Calculated properties

formula & symmetry & case & functional & remark & result & experiment \\
\hline
Li2CoSiO4 & Pna21 & - & r2SCAN+U & - & lowest optical vibration at Γ 88 cm⁻¹ & - \\
Sr3Al2As4 & C2/c, monoclinic & (100) facet & r2SCAN+rVV10 & - & surface energy 0.8 J/m2 & - \\
Sc3Pd4Ge4 & Immm, orthorhombic & - & r2SCAN+rVV10 & - & formation energy -0.9 eV/atom & - \\
Bi2Sb2Te3Se3 & R3m, rhombohedral & - & HSE06+D3 & - & formation energy -0.3 eV/atom & - \\
Bi4As3S & Pm, monoclinic & - & DFT-PBEsol & - & formation energy -0.1 eV/atom & - \\
GdAl22O34 & P-1, triclinic & - & DFT-r2SCAN & - & density 3.53 g/cm³; energy above competing phases 62 meV/atom; cohesive energy 6.40 eV/atom & - \\
Cs2Ba(TeO3)2 & R-3m, rhombohedral & - & DFT-r2SCAN & without LO-TO splitting & highest zone-center phonon frequency 759 cm-1 & - \\
Li5Ag & C2/m, monoclinic & - & DFT-PBEsol & - & logarithmic mean energy of the phonons that couple 15.8 meV; London penetration depth without defects 41 nm; coherence length without defects 3646 nm; product of λ and the phonons' mean square energy 232 meV² & - \\
Sc3Al5O12 & Ia-3d, cubic & - & r2SCAN, without spin-orbit coupling, over all directions & - & mean electron effective mass 1.87 m_e & - \\
Li2Mg3Si2 & R3m, rhombohedral & - & DFT-HSE06 & - & formation energy -0.2 eV/atom & - \\
anti-Ruddlesden–Popper Ca4Bi2O & - & - & a calculation of effective masses (r2SCAN on HSE06's structure, without spin-orbit coupling) & - & distance from the holes' edge to the other spin's 0.00 eV & - \\
Zn4Te3S & Pmn21, orthorhombic & - & DFT-r2SCAN & - & bulk modulus 55 GPa & - \\
Sr2CaRh & Cmcm, orthorhombic & - & DFT (LDA) & - & net magnetic moment 0.0 μB/atom & - \\
Ir3Sn5 & P21/c, monoclinic & - & DFT-r2SCAN & - & density 11.75 g/cm³; energy above competing phases 77 meV/atom; cohesive energy 4.92 eV/atom & - \\
NdCo2AsN & Cmcm, orthorhombic & - & r2SCAN+DMFT at 600 K with no U on the anions and a fixed double counting & 4f levels left out & daylight transmittance of a metal's 10 nm film by DMFT 35 %; paramagnet's gap in DMFT's optics 0.0 eV; weight of the conductivity under 0.5 eV by DMFT, as a share of the bands' 89 %; absorption coefficient at 5000 nm by DMFT 26.1 per μm; reflectance at 5000 nm by DMFT 84 %; solar absorptance of a flat surface by DMFT 45.1 % & - \\
Ca2Ga2O5 & Pbca & - & DFT-r2SCAN & - & density 4.37 g/cm³; energy above competing phases 5 meV/atom; cohesive energy 5.31 eV/atom & - \\
alpha-Zn2V2O7 & C2/c & gap: HSE06, wavelength: 589, thickness: 500 & r2SCAN+rVV10 with independent particles and HSE06's gap, at long wavelengths & - & long-wave refractive index by independent particles 2.07; long-wave birefringence by independent particles 0.131 & - \\
Sc8N5 & R-3m, rhombohedral & - & DFT-r2SCAN & - & phonon-limited resistivity at 300 K along the best direction in r2SCAN, with any correction for spin-orbit coupling 24.46 μΩ cm & - \\
Sc6C2O3 & C2/m, monoclinic & - & DFT-r2SCAN & - & density 4.01 g/cm³; energy above competing phases 2 meV/atom; cohesive energy 6.53 eV/atom; states at Fermi level 0.30 per eV per atom & - \\
monoclinic As2Se3 & P21/c & temperature: 300 & Boltzmann equation in the hybrid HSE06+D3 & relaxed again to a volume 9% smaller than its try's & mean lattice thermal conductivity at 300 K by the Boltzmann equation in HSE06 2.21 W/(m K); lattice thermal conductivity in its worst direction at 300 K by the Boltzmann equation in HSE06 0.95 W/(m K); ratio of the best direction's lattice thermal conductivity to the worst's at 300 K by the Boltzmann equation in HSE06 3.71; mean width of the phonons, as a share of their frequency, at 300 K by the Boltzmann equation in HSE06 0.99 %; share of the lattice thermal conductivity that is tunnelling between modes at 300 K by the Boltzmann equation in HSE06 4.04 % & As2Se3 (amorphous): thermal conductivity = 0.205 W/(m K) \\
MgHg2Te3 & Imm2, orthorhombic & temperature: 300 & DFT-r2SCAN & - & lattice thermal conductivity in its best direction at 300 K by the Boltzmann equation in r2SCAN 0.86 W/(m K); mean lattice thermal conductivity with one isotope of each element at 300 K by the Boltzmann equation in r2SCAN 0.76 W/(m K); share of the heat-carrying phonons' scattering that is by four-phonon collisions at 300 K by the Boltzmann equation in r2SCAN 33.3 %; free path beyond which half of the heat is carried at 300 K by the Boltzmann equation in r2SCAN 49.2 nm; lattice thermal conductivity along a at 300 K by the Boltzmann equation in r2SCAN 0.86 W/(m K); lattice thermal conductivity along b at 300 K by the Boltzmann equation in r2SCAN 0.61 W/(m K) & - \\
BaAgTeF & P4/nmm, tetragonal & - & r2SCAN+rVV10 & - & density 6.65 g/cm³; energy above competing phases -57 meV/atom; cohesive energy 4.41 eV/atom & - \\
La5Se7 & C2/m, monoclinic & - & DFT-r2SCAN & - & formation energy -2.3 eV/atom & - \\
TbAgTe2 & P-421m, tetragonal & - & r2SCANh & - & volume 30 Å³/atom & - \\
chalcopyrite GaAlAs2 & - & - & DFT-r2SCAN & - & volume 23 Å³/atom & - \\
Ba2CdTe3 & Pnma, orthorhombic & - & r2SCAN+rVV10 & - & formation energy -1.6 eV/atom & - \\
Sc2In4O9 & P-3c1, trigonal & temperature: 300 & DFT-r2SCAN & - & lattice thermal conductivity along c at 300 K by the Boltzmann equation in r2SCAN 10.20 W/(m K); rise in the lattice thermal conductivity in r2SCAN at 300 K with one isotope of each element 0.68 % & - \\
CaCu2Au4 & I4/mmm & - & Ziman's formula (on r2SCAN's electron-phonon coupling, with PBEsol's spin-orbit correction) & - & rise of the phonon-limited resistivity with temperature at 300 K in r2SCAN, with any correction for spin-orbit coupling 0.344 % per K & - \\
SrNi2(AsO4)2 & I41cd, tetragonal & - & r2SCAN+U & - & shear modulus 54 GPa; Young's modulus 139 GPa & - \\
ZnCrP2O7 & P-1, triclinic & - & r2SCAN+U & - & volume 11 Å³/atom & - \\
YAgIn2 & Cmcm & - & DFT-r2SCAN & - & volume 23 Å³/atom & - \\
BaSrSmSbO6 & F-43m, cubic & (311) facet & DFT-r2SCAN & - & surface energy 1.4 J/m2 & - \\